tetragonal CrFe2Rh in #139, (100) face, slab thickness = 3.6 Å | BLYP+SOC (remark: doubtful: it includes the strain energy of another functional's geometry) | surface energy 2.1 J/m²
tetragonal Ca2Pd3Al4Ge in #115, Y incorporated on the Ca sublattice, substitution level 1/8 | LDA (remark: doubtful: it includes the strain energy of another functional's geometry) | substitution energy -0.5 eV
HfSeTe in F-43m, (001) surface, 10.9 Å film | HSE06 | electron affinity 5.0 eV
tetragonal SrMgPt2Sn in #119 | PET-MAD-S 1.6 (machine-learned potential) | shear modulus (Hill average) 29.94 GPa | Young's modulus (Hill average) 80.17 GPa | elastic constant C11 114.8 GPa | elastic constant C12 54.79 GPa | elastic constant C13 71.61 GPa | elastic constant C33 126.8 GPa
Cd2Hg2ZnS5 in Cm, neutral Cd-on-Hg antisite (site 1 of 2), 50-atom cell, from the pure elements | SCAN+rVV10 (remark: doubtful: it includes the strain energy of another functional's geometry) | formation energy -1.2 eV
monoclinic MgAgCl3 in #11, (110) face, slab thickness = 13.1 Å | LDA | ionization energy 6.9 eV
TaRuB in Pmma | r2SCAN | lattice constant a 10.79 Å | lattice constant b 3.198 Å | lattice constant c 6.309 Å
rhombohedral B4PAs2Sb in #160, neutral antisite Sb on the P sublattice, vs. pure elements, 32 atoms/cell | r²SCAN+D4 | formation energy 1.6 eV
tetragonal BeZnS2 in #122, (110) face, slab thickness = 3.6 Å | LDA (remark: doubtful: it includes the strain energy of another functional's geometry) | surface energy 0.7 J/m²
tetragonal zircon bismuth vanadium tetraoxide | HSE06 | elastic constant C44 39.26 GPa | Poisson's ratio (Hill average) 0.356 | longitudinal speed of sound in a polycrystal 5.311 km/s | transverse speed of sound in a polycrystal 2.509 km/s | elastic Debye temperature 346.4 K
rhombohedral MnPtF6 in #148, (10-10) face, slab thickness = 4.5 Å | r2SCAN (remark: not the ground state) | magnetic moment 0.5 μB per atom
triclinic In6AlP5Sb2 in #1, As incorporated on the Sb sublattice (site 1 of 2), substitution level 1/4 | r2SCAN | lattice constant a 4.234 Å | lattice constant b 7.320 Å | lattice constant c 12.71 Å | mean distance from the doped site to its 4 nearest neighbours 2.638 Å | change in volume per atom -1.505 %
Sb2Se2S, atomically thin sheet | PBEsol | electron effective mass 0.15 electron masses
tetragonal YZrAs in #129, (100) face, slab thickness = 4.1 Å | vdW-DF-cx | work function 3.4 eV
rhombohedral MgCd3PdPtCu6 in #160 | PBEsol | formation energy -0.2 eV per atom
cubic RuIr7 in #225, neutral Ir vacancy (next to 12 Ir), Ir-rich case, periodic cell with 32 atoms | r2SCAN | formation energy 1.8 eV
tetragonal Nb4Sn3 in #139, (101) face, slab thickness = 7.0 Å | r2SCAN | surface energy 1.7 J/m²
tetragonal Y5PtZn4 in #123, (101) face, slab thickness = 3.5 Å | PBEsol | surface energy 1.4 J/m²
monoclinic CaCoGa4 in #11, neutral Ca vacancy, cell size N_atoms = 24 | HISS | density of states within about 0.4 eV of the Fermi level 0.410 states/eV per atom
hexagonal Zr3PdAu2Zn3 in #189 | PBEsol | bulk modulus 134 GPa
Ti2TaNbN4 in I4/mmm, S substituting for N (next to 1 Nb, 1 Ta and 4 Ti), 1 in 20 | PBEsol (remark: doubtful) | substitution energy 2.4 eV
RhCo3 in P4/mmm | PBEsol | volume 11 Å³ per atom
orthorhombic Ru3Ga2Al in #65, (100) face, slab thickness = 8.4 Å | HSE06 | work function 4.8 eV
rhombohedral La3Y2 in #166, (10-11) face, slab thickness = 9.3 Å | r²SCAN+SOC | theoretical band gap 0.0 eV
Sr3CaIrO6 in R-3c, N substituting for O, 1 in 24 | HSE06 | net spin moment of the cell 5 μB | largest spin moment on one atom 0.835 μB
cubic RuPtP in #216, (110) face, slab thickness = 11.8 Å | PET-MAD-S 1.6 (machine-learned potential) | surface energy 1.9 J/m²
rhombohedral Ba4IrO6 in #167, Cs incorporated on the Ba sublattice (8-fold site), substitution level 1/16 | r2SCAN | net spin moment of the cell 5 μB | largest spin moment on one atom 0.683 μB
orthorhombic Rh3Cu3Ag in #63 | r2SCAN | formation energy 0.1 eV per atom
monoclinic dizirconium carbide in #12, F incorporated on the C sublattice, substitution level 1/12 | SevenNet-l3i5 (machine-learned potential) | substitution energy -1.4 eV
orthorhombic Au4InSn2 in #55, Zn incorporated on the In sublattice, substitution level 1/4 | HSE06 (remark: doubtful: it relaxed to a cell whose proportions differ from the given one's by over 8%) | density of states within about 0.4 eV of the Fermi level 0.270 states/eV per atom
cubic perovskite BaMoO3 in #221, Ag incorporated on the Mo sublattice, substitution level 1/8 | AM05 (remark: doubtful: it includes the strain energy of another functional's geometry) | substitution energy 4.3 eV
rhombohedral SnZrBr6 in #148, (11-20) face, slab thickness = 13.6 Å | r²SCAN+D3(BJ)-ATM (remark: doubtful: the cells may differ in a second way, such as a distortion that only some of them made, so their differences needn't come from the stated change) | ionization energy 7.1 eV